[BEEF-vdW] ScRh3 [Pm-3m]: minimum optical phonon frequency ω_min at the Γ point (imaginary modes negative) = 150.4 cm^-1
[DFT-LDA] SrCaPdGa [Amm2]: formation enthalpy = -0.6 eV/atom
[HSE] tetragonal W₄Al₃ [I4/mmm]: D(E) averaged from about 0.2 eV below to about 0.2 eV above EF = 0.363 states/eV per atom
[HSE06+D3] CaAgTeI [R-3m]: lattice constant a = 4.556 Å, lattice parameter c = 43.88 Å, ρ = 5.084 g/cc, mean nearest-neighbour (NN) spacing = 2.997 Å
[OFR2] cubic In₂MnZnF₆ [Fm-3m], -2% biaxial strain parallel to (110): maximum atom-resolved spin moment = 4.559 μB
[GGA-PBEsol] wurtzite SiC: theoretical minimum direct energy gap = 3.841 eV; vs observed: SiC (cubic, F-43m): smallest direct gap = 6.0 eV (300 K)
[r²SCAN] tetragonal Rb₃AgBr₂ [I4/mmm]: minimum optical phonon frequency ω_min at the Γ point (imaginary modes negative) = 20.98 cm^-1
[r²SCAN] rhombohedral Ti₂SnC [R3m], at the lattice parameters of Ti₂GaC (remark: without LO-TO splitting): maximum zone-center phonon frequency (no LO-TO splitting) = 672 cm^-1